First-principles data

When tetragonal barium tin sulfide Ba$_{4}$SnS$_{5}$ in #79 is calculated with r2SCAN+rVV10, the net moment is 0.00 μB per atom.
We ran r2SCAN meta-GGA on K5Th2F13 in Cmc21 and found that its net moment is 0.00 μB per atom.